## m-HfO$_{2}$($\bar{1}$11) surface, modified from bare by replacing O with 2 Cl (5.3 nm⁻²), recoil ejection of HfCl2 from the surface, collective outward surface-normal recoil of 19.99 eV on HfCl$_{2}$ with its co-shared ligands, 4 Hf-O and 2 Cl-Hf substrate bonds, Hf 5.73 Å below the highest atom, 1.31 nm² cell, 0 K, one trajectory
r²SCAN molecular dynamics results
remark: may be off, as the trajectory didn't conserve energy well
ΔE$_{pot}$(t = 131.86 fs): 10.91 eV
ΔE$_{pot}$(t = 165.13 fs): 12.48 eV
ΔE$_{pot}$(t = 204.48 fs): 13.76 eV
ΔE$_{pot}$(t = 243.48 fs): 13.79 eV
ΔE$_{pot}$(t = 282.48 fs): 13.35 eV
ΔE$_{pot}$(t = 321.48 fs): 13.97 eV

## amorphous In-Ga-O with In:Ga = 2:1, O atom (of a hydroxyl; neighbours In at 2.26 Å (which has 6 O), In at 2.32 Å (6 O); H at 0.973 Å; 0.97 Å from the defect) at interstitial H (charge +1; as a hydroxyl; nearest metals In at 2.5 Å, Ga at 2.6 Å, In at 2.6 Å, Ga at 2.8 Å and In at 2.8 Å)
LAK with a full core hole on r²SCAN geometries results
remark: such values missed their lab check; a learned potential made the glass
O K-edge absorption onset shift relative to the same atom without the defect: 1.65 eV
change in oxygen K-edge X-ray absorption centroid energy from that of the same atom without the defect: 0.85 eV

## elementary step SiCl$_{4}$(ads) → SiCl$_{3}$(ads) + Cl(ads) on PF$_{3}$-precovered (2.9 nm⁻²) δ-Ni$_{2}$Si(100) with Ni termination, indexed in the b < a < c setting, 1.05 nm² surface supercell
r²SCAN+rVV10//rev-vdW-DF2 results
remark: the same calculation in rev-vdW-DF2 missed its lab check on clean surfaces' barriers; the layer rearranges into a higher form than its reference, and a lower one may exist; the saddle is mainly another motion than the bond's breaking; the clean surface's value is doubtful
coverage-induced shift of the transition-state energy from its clean-surface value, both relative to the gas phase: 0.45 eV

## amorphous Ga-Zn oxide (Ga:Zn = 1:2), O atom (neighbours Ga at 1.94 Å (which has 4 O), Zn at 1.99 Å (4 O), Zn at 2.04 Å (3 O), Ga at 2.10 Å (5 O); 2.61 Å from the defect) at interstitial H (charge -1; as H on metal; nearest metals Zn at 1.6 Å, Zn at 1.7 Å, Ga at 2.5 Å, Zn at 2.9 Å and Zn at 2.9 Å)
HSE06 on r²SCAN geometries results
remark: such values missed their lab check; a learned potential made the glass; usually not the lowest form at this charge; includes a lasting rearrangement of the glass
¹⁷O C_Q: -2.50 MHz
asymmetry η$_{Q}$ of the quadrupole coupling tensor: 0.21

## breaking of the silicon-oxygen (Si-O) bond of Si(CF$_{3}$)(OH)$_{2}$-OSiH$_{3}$, a cluster model of a low-k film or a silane monolayer, by HF plus H$_{3}$O⁺ in water, with 3 extra water molecules treated explicitly, 1 mol L⁻¹ preassembled etchant, via an associative pathway
PBE0-D3(BJ)/SMD//B3LYP-D4 results
remark: this method missed its lab check
G(reactant complex) − G(separated reactants) at 25 °C: 20.4 kJ/mol
Gibbs energy of activation for TS1 measured from the separated reactants (Si-F formation and H transfer, 25 °C): 44.0 kJ/mol
relative Gibbs energy of intermediate 1 (adduct, 25 °C, separated reactants = 0): 27.3 kJ/mol
relative Gibbs energy of the adduct INT2 (25 °C, separated reactants as zero): 34.7 kJ/mol
relative Gibbs energy of TS3 (Si-O scission, 25 °C, separated reactants = 0): 38.7 kJ/mol
ΔG of the product complex vs. separated reactants (25 °C): 17.1 kJ/mol

## tellurium-doped InSb (F-43m) with a dopant concentration of 4.5×10²⁰ atoms/cm³ (3.12% of the antimony replaced), ordered doping with neutral centers, lattice parameters constrained to undoped r2SCAN+rVV10 values, excluding spin-orbit coupling
TASK on r²SCAN geometries results
remark: not checked against measurements
penetration of the Fermi level into the rigid conduction band of the undoped host filled with as many electrons: 0.994 eV
rigid-band density of states at the Fermi level of the undoped host at the same electron concentration: 2.8e+21 per eV per cm³

## CW [#187], fluorine atoms randomly occupying carbon lattice sites, concentration 24% on the carbon sublattice, 11.8 per 100 sites overall, frozen ions, orientationally averaged
r²SCAN + Kubo-Greenwood on PBEsol geometries results
remark: many defects may have changed form on relaxing
residual electrical resistivity: 263 μΩ·cm
ρ$_{res}$/c (c = defect concentration): 22 μΩ cm per % of sites

## wurtzite AlN [P63mc], Be on Al's site next to Ge on Al's site, charge +1, C1 symmetry, local vibrational mode: the only one, in a phonon gap
HSE06 at r²SCAN's lattice results
remark: its lab check passed, but had no case like this
ν$_{harm}$: 597 1/cm

## an extra Na atom in amorphous Ru70Ta30, relaxed from the largest voids, mean over sites
DFT-r2SCAN results
remark: a learned potential made the glass
atoms-in-molecules (AIM) charge on Na in its relaxed site: 0.72 e
Bader atomic volume of Na in the relaxed resting position: 6.5 Å^3
atomic magnetic moment of Na at a local energy minimum: 0 μ_B
d$_{min}$(Na–X) at rest, X = any neighbouring atom: 2.57 Å

## CHF3 adsorbed on bare Cu(100), coverage 0.99 per nm², intact
r²SCAN+rVV10 results
remark: this method missed its lab check
adsorption energy (negative if bound): -0.25 eV

## loss of one H atom from adsorbed OOH to the Pt(111) surface, leaving O$_{2}$* and H*
harmonic transition-state theory on RPBE//rev-vdW-DF2 results
log10 of the forward rate coefficient in s⁻¹ at 200 °C: 7.6
log10 of the forward rate coefficient in s⁻¹ at 300 °C: 8.5
log10 of the forward rate coefficient in s⁻¹ at 400 °C: 9.0
log10 of the reverse rate constant in s⁻¹ at 300 °C, per site at unit coverages: 9.2

## α-AlF$_{3}$(01$\bar{1}$2) with one extra AlF$_{3}$ formula unit, reaction Al(CF3COO)* + F* + CF3COOH(g) → Al(CF3COO)2* + HF(g) at the added Al atom (originally bonded to 5 F), surface unit cell of 1.92 nm²
r²SCAN+rVV10 results
remark: not checked against measurements; a state may be metastable
energy of reaction for ligand uptake: -0.91 eV

## rock-salt AlN co-doped with 4.17 at.% Ga and 4.17 at.% Lu (cation basis), cell and ions relaxed to zero stress, single Al$_{44}$Ga$_{2}$Lu$_{2}$N$_{48}$ SQS cell
DFT-PBEsol results
remark: not checked against measurements
lattice constant a: 4.092 Å

## hydroxylated bixbyite In2O3(111), with 3.4 bridging OH per nm², O atom (in CH4GaO; bonded to H and Ga; accepting an H bond from O) of the adsorbed product of the step O-GaMe2* + H2O → O-GaMe(OH)* + CH4 (earlier: GaMe3 binds at O-H and loses Me as CH4), coverage 0.56 per nm²
HSE06 ΔSCF on r²SCAN+rVV10 geometries results
remark: not checked against measurements; the product may have lower forms
O 1s binding energy shift relative to O bonded to 2 H in gas-phase H$_{2}$O: -3.86 eV

## (2×1)-reconstructed Si$_{0.5}$Ge$_{0.5}$(100) surface with each dimer atom terminated by one hydrogen atom, etch step (*Ge)2(*SiH)Ge• + CH2F2(g) → (*Ge)2(*SiH)GeF + CH2F(g) (the dangling bond taking F from CH2F2), 1.22 nm² supercell
transition-state theory on HSE06-D3(BJ)//r²SCAN+rVV10 results
remark: this method missed its lab check on barriers; one random arrangement of the alloy; semilocal DFT tends to lower or remove radicals' barriers
log10 of the reaction rate per free site in s⁻¹ from the gas phase at 1 Torr and 25 °C: -18.2
log10 of the reaction rate per free site in s⁻¹ from the gas phase at 1 Torr and 250 °C: -9.0
log10 of the reaction rate per free site in s⁻¹ from the gas phase at 1 Torr and 600 °C: -3.8
log10 of the forward rate constant (s⁻¹) at 25 °C, starting from the adsorbed reactant: -10.5
log10 of the forward rate constant (s⁻¹) at 250 °C, starting from the adsorbed reactant: -0.5

## alpha-Al$_{2}$O$_{3}$, carbon-silicon pair (C$_\text{Al}$–Si$_\text{Al}$), charge -1, spin 1/2, about C1 symmetry, nucleus: O with 1 Si at 1.63 Å and 2 Al at 1.84 to 1.85 Å, 2.48 Å from the atom with the most spin
DFT-HSE06 results
atomic p spin population ρ$_{p}$ (PAW sphere): 0.015 electrons